Within r2SCAN+rVV10, polar o-Hf0.5Zr0.5O2 with 12.5% of the cations replaced by Y and 3.12% of the O sites left vacant as compensation (Hf14Zr14Y4O62 SQS supercell, one configuration, matched to the polar phase's (111) plane at 0% biaxial strain, own lowest-energy orientation) (remark: not checked against measurements) is found to have an energy referenced to the polar Pca21 film of 0.0 meV per formula unit.
Within TASK on r2SCAN geometries, N-substituted CdTe (F-43m, 6.25% N occupancy on the Te site, 9.0×10²⁰ cm⁻³) (periodic dopant array, charge state q = 0, cell fixed to the undoped r2SCAN+rVV10 lattice, no SOC) (remark: the same calculation in HSE06 missed its lab check) is found to have a computed change in the gap between the host-like VBM and CBM on doping of -0.399 eV.
an orthorhombic (Pca2_1) Hf0.5Zr0.5O2(001) ferroelectric capacitor with Mo(110) electrodes at zero bias (8 cation planes thick, ordered alloy, bcc Mo strained to fit the film, abrupt single-domain model, polarization counted from cubic fluorite, with Zn in place of all the outermost cations and 1 O removed for each outermost cation at its top interface, polarized away from the top interface, at the interface that the polarization points away from) was studied in r2SCAN+rVV10 (remark: not checked against measurements; the film reconstructed here), where its height of the first electrode layer above the film's outermost cations equals 2.21 angstrom, its buckling of the first electrode layer equals 0.59 angstrom and its Bader charge per unit area of the electrode half nearer the interface equals 4.32 e/nm².
Within HSE06, the (F_O + Zr_Hf) complex in baddeleyite-type HfO2 (charge 0, spin 1/2, on the O site with 3 Hf at a mean 2.08 Å, about C1 symmetry, nucleus: Hf with 7 O at 2.03 to 2.25 Å, 3.37 Å from the atom with the most spin) (remark: hardly checked against measurements for such a metal; the isotropic part lacks core polarization) is found to have a ¹⁷⁷Hf A-tensor eigenvalue of smallest magnitude of -4.03 MHz, an intermediate-magnitude principal value of the ¹⁷⁷Hf hyperfine tensor of -5.27 MHz and a principal component of A(¹⁷⁷Hf) with the largest absolute value of -6.19 MHz.
the reaction Cu(dmap)2* → Cu(CH3N(CH3)CH2C(CH3)O)(dmap)* + H* on Al-terminated θ-CuAl2(001) precovered with 5.5 C2H5 per nm², dmap being 1-dimethylamino-2-propoxide (1.83 nm² cell, dmap: 1-dimethylamino-2-propoxide) was studied in harmonic transition-state theory on r2SCAN+rVV10//rev-vdW-DF2 (remark: the same calculation in rev-vdW-DF2 missed its lab check on clean surfaces' barriers; the surface itself rearranges; the layer rearranges into a higher form than its reference, and a lower one may exist; may be too fast, as any rise to the separated fragments isn't counted), where its log10(reaction probability per collision from the gas) at 300 °C, site blocking by the layer ignored equals -13.1.
the aqueous half-reaction [WO2Cl2(OH)2]²⁻ + e⁻ ⇌ [WO3Cl2]³⁻ + H2O was studied in ωB97M-V/C-PCM//B3LYP-D4 with no outer waters and a literature proton hydration energy (remark: the same calculation in ωB97M-V/SMD missed its lab check), where its E° vs SHE equals -2.76 V.
W substituting for Ga near the a-HfO2/a-InGa3Zn2O8 interface (0.9 Å into the amorphous InGa3Zn2O8 from interface 2, at a site bonded to 4 O, Fermi level at the VBM of amorphous InGa3Zn2O8, against bcc W and α-Ga) was studied in r2SCAN (remark: one site in one model; not checked against measurements), where its defect formation energy in charge state +1 equals 0.08 eV and its defect formation energy in charge state 0 equals 2.51 eV.
The band of the N-C stretch of CH2 bonded to C and N (mixed with the N-C stretch of CH3 bonded to N; the higher in wavenumber of 2 such; 3 modes per cell) at the reacting site after the step Si-H* + Hf(NEtMe)4 → Si-Hf(NEtMe)3* + HNEtMe on H-saturated Si0.5Ge0.5(100)-(2×1) with one H per dimerized surface atom (cell area 1.2 nm²) was studied in r2SCAN+rVV10 (remark: not checked against measurements; one random arrangement of the alloy; the product may have lower forms), where its surface-normal component of the infrared intensity per cell equals 22 km/mol.